## CaRh2Sn (Fm-3m)
r²SCAN results
remark: without LO-TO splitting
highest Γ-point phonon frequency: 257 cm-1

## oP10-CrB4
r²SCAN results
remark: without LO-TO splitting
highest Γ-point phonon frequency: 950 cm-1

## CuAsSe (No. 60)
r²SCAN results
remark: without LO-TO splitting
highest Γ-point phonon frequency: 275 cm-1

## NiRuSe4 (No. 14)
r²SCAN results
remark: without LO-TO splitting
highest Γ-point phonon frequency: 259 cm-1

## Sn2O3 (No. 148)
r2SCAN+rVV10 results
remark: without LO-TO splitting
highest Γ-point phonon frequency: 653 cm-1

## Ag3SbF8 (No. 21)
r2SCAN+rVV10 results
remark: has imaginary modes; without LO-TO splitting
highest Γ-point phonon frequency: 665 cm-1

## Rb2Hg2PdBr8 (No. 12)
r2SCAN+rVV10 results
remark: without LO-TO splitting
highest Γ-point phonon frequency: 252 cm-1

## orthorhombic CaCl2 (No. 58)
r2SCAN+rVV10 results
remark: without LO-TO splitting
highest Γ-point phonon frequency: 255 cm-1

## VB2O4 (No. 15)
r2SCAN+U results
remark: without LO-TO splitting
highest Γ-point phonon frequency: 1130 cm-1

## langbeinite-type K2Zn2Be3F12
r²SCAN results
remark: has imaginary modes; without LO-TO splitting
highest Γ-point phonon frequency: 922 cm-1

## BaCaTe2 (No. 166)
r2SCAN+rVV10 results
remark: without LO-TO splitting
highest Γ-point phonon frequency: 187 cm-1

## Be2(BO3)(OH)·H2O (No. 1)
r2SCAN+rVV10 results
remark: without LO-TO splitting
highest Γ-point phonon frequency: 3616 cm-1